DFT results

formula  system  functional  remark  result
H-passivated GaN(0001) (2×2) surface with N adatoms  reaction H* + H* → H2(g) (recombinative desorption) at an adatom and the nearest rest atom (N-H and Ga-H), lateral cell area of 1.05 nm²  HSE06-D3(BJ)//r2SCAN+rVV10  r2SCAN+rVV10 missed its lab check on barriers  reaction barrier 3.20 eV; reverse barrier from the adsorbed products 0.25 eV
a-SiO<sub>2</sub> (4.1 OH/nm²)  reaction O-H* + Hf(NMe2)4 → O-Hf(NMe2)3* + HNMe2 (Hf(NMe2)4 = tetrakis(dimethylamido)hafnium) at a full inhibitor layer of pivalic acid (bound by tBuCOOH + OH* → C5H9O2* + H2O; 2.8 per nm²), less one molecule per cell,, 1.45 nm² supercell, gas pressure 10 Pa  transition-state theory on HSE06-D3(BJ)//r2SCAN+rVV10  not checked against measurements; from a constrained structure, not a true saddle; one patch of a glass that a learned potential made; the slab has a lower form; the true top may be higher; with estimated vibrations  Arrhenius activation energy for reaction from the adsorbed state (250 °C) 0.46 eV; lg(k/s⁻¹) for the reaction starting from the adsorbed state, 250 °C 5.5; log10 of the reverse rate constant in s⁻¹ at 250 °C -0.6; log10 γ (γ = reaction probability per collision) at 250 °C -5.0